First-principles data

Hf on a BAs (001) substrate | r2SCAN | specific interfacial energy -0.394 J/m2
ZrSi on a BeTe (001) substrate | r2SCAN | specific interfacial energy 1.14 J/m2
PdIn on a GaAs (001) substrate | r2SCAN | specific interfacial energy 0.910 J/m2
Cd on InGaP2(110) | r2SCAN | specific interfacial energy 0.545 J/m2
Pt2Ge on a GaAs (001) substrate | r2SCAN | specific interfacial energy 0.561 J/m2
Sb on an AlGaSb2 (001) substrate | r2SCAN | specific interfacial energy 0.686 J/m2
ZrN on an AlSb (001) substrate | r2SCAN | specific interfacial energy 1.26 J/m2
ZrN on a ZnS (001) substrate | r2SCAN | specific interfacial energy 0.939 J/m2
WC on AlGaAs2(001) | r2SCAN | specific interfacial energy 2.48 J/m2
TiN on ZnS(001) | r2SCAN | specific interfacial energy 1.26 J/m2
Ga on an InAs (001) substrate | r2SCAN | specific interfacial energy 0.356 J/m2
IrGe on a Si (111) substrate | r2SCAN | specific interfacial energy -0.135 J/m2
Tl on a Cd2SeTe (110) substrate | r2SCAN | specific interfacial energy 0.229 J/m2